Simulation summary

PET-OMat-S (machine-learned potential) run on tantalum vanadium tin selenide TaVSn2Se8 (No. 2) (remark: doubtful: it includes the strain energy of another functional's geometry) finished: energy relative to the composition-weighted average of TaSnSe4 and VSnSe4 in their C2/m forms = -1.471 meV per atom